Simulation summary

With r2SCAN+U, we obtain for Co1 Fr2 O3 (space group Cmcm, #63) a formation enthalpy of -1.3 eV atom⁻¹.
With r2SCAN+rVV10, we obtain for La8 P1 S3 Se4 (space group R$\bar{3}$m, #166) an imaginary part of the dielectric constant due to interband transitions at 0.5 eV of 45, an imaginary part of the dielectric constant due to interband transitions at 0.75 eV of 30, an imaginary part of the dielectric constant due to interband transitions at 1 eV of 9.8, an imaginary part of the dielectric constant due to interband transitions at 1.25 eV of 4.4, an imaginary part of the dielectric constant due to interband transitions at 1.5 eV of 2.5 and an imaginary part of the dielectric constant due to interband transitions at 2 eV of 1.7.
With r2SCAN, we obtain for LaFeGa3 (space group Pm-3m) a CIELAB lightness L* of 75, an a* value of 4, a yellowness (b*) of 2 and a C* of 4.
Calculations on Ge12 Pt4 U1 (space group Im$\bar{3}$, #204) with r2SCAN yield a size of the spin moment per uranium atom with spin-orbit interaction included of 2.41 μ_B and a total spin moment (SOC included) of 1.73 μB per formula unit.
With r2SCAN+U, we obtain for Ba1 Fe1 Ni3 O8 (space group C2/m, #12) a dE_g/dP of 0.4 meV/GPa, a calculated V(dE_g/dV) of -0.04 eV, a calculated hydrostatic deformation potential of the lowest direct gap (dE/d ln V) of -1.01 eV, a d(log moment)/d(log volume) of 0.15 and a bulk modulus of 91.9 GPa.
Calculations on Cl6 In1 Mn1 Pu1 (space group P$\bar{3}$1c, #163) with r2SCAN+U+rVV10 yield an atomic volume of 30 Å3/atom.
Calculations on Au1 Bi2 Ca1 (space group I4/mmm, #139) with r2SCAN+rVV10 yield an Au 5d orbital occupancy per atom of 9.8, an occupied Au 5d band center relative to the Fermi level of -4.62 eV, a Bi 6s orbital occupancy per atom of 1.9, an occupied Bi 6s band center relative to the Fermi level of -11.01 eV, a Bi 6p orbital occupancy per atom of 3.7 and an occupied Bi 6p band center relative to the Fermi level of -2.72 eV.
With r2SCAN+rVV10, we obtain for C$_{6}$H$_{10}$Br$_{4}$FeN$_{2}$ (space group P2$_{1}$/m, #11) an E above hull of 163 meV atom⁻¹, a cohesive energy E$_{c}$ of 4.18 eV atom⁻¹ and a density of 2.66 g cm⁻³.
Calculations on Pd1 Pt3 Y4 (space group Pmm2, #25) with r2SCAN yield an average imaginary part of the interband relative permittivity (800–2500 nm) of 24.
Calculations on Co2 Se1 Te3 (space group C2/m, #12) with HSE06 yield a calculated bandgap of 0.0 eV.
With r2SCAN+rVV10 shifted to the HSE06 gap, we obtain for Ba1 Ce1 Cu1 S3 (space group Cmcm, #63) a long-wavelength index of refraction of 2.26, an ε$_{∞}$ of 5.12, an index of refraction n for 589 nm light of 2.35, a static electronic birefringence of 0.084, a birefringence at 589 nm of 0.102 and a direct absorption onset at α = 1 μm⁻¹ of 3.08 eV.
With r2SCAN, we obtain for Al2 Hf1 Ta2 (space group P4/mbm, #127) a real permittivity ε′ at 633 nm of 6.7 and an imaginary dielectric function ε$_{2}$(633 nm) of 14.
With r2SCAN+rVV10, we obtain for Br1 Hg4 (space group C2/m, #12) a CIELAB lightness L* of 72, an a* value of 1, a yellowness (b*) of -4 and a C* of 5.
With r2SCAN+U, we obtain for Ca2 Fe1 Nb1 O6 (space group P2$_{1}$/c, #14) a Fe 3d orbital occupancy per atom of 5.6, a band center ε_3d − E$_{VBM}$ of occupied Fe states of -5.55 eV, a Nb 4d orbital occupancy per atom of 2.6, a band center ε_4d − E$_{VBM}$ of occupied Nb states of -3.76 eV, an O 2p orbital occupancy per atom of 5.1 and a band center ε_2p − E$_{VBM}$ of occupied O states of -2.26 eV.
With r2SCAN+rVV10, we obtain for C$_{8}$H$_{16}$B$_{2}$CaN$_{4}$ (space group Ccce, #68) a calculated bandgap of 3.3 eV.
Calculations on SrCr3Ti4O12 (space group Im-3) with r2SCAN+U shifted to the HSE06 gap yield a long-wavelength index of refraction of 2.42, an ε$_{∞}$ of 5.86, an index of refraction n for 589 nm light of 2.72, a direct absorption onset at α = 1 μm⁻¹ of 2.05 eV, a calculated absorption onset relative to the band gap of 0.39 eV and a direct absorption onset at α = 10 μm⁻¹ of 2.59 eV.